Computed values

Crystal	Space group	Case	Functional	Remark	Result
CdCr2S4	I41/amd	Al substituting for Cd, 1 in 4	DFT (PBEsol)	doubtful: the moment doesn't fit the electron count, so bands are partly filled on this k-mesh	total magnetic moment per cell 23.39 μ_B; highest spin moment of any atom 2.673 μ_B
ordered Mg0.4Cd0.6Se0.2Te0.8	Cm	-	DFT (PBE)	-	electron effective mass m* 0.11 m₀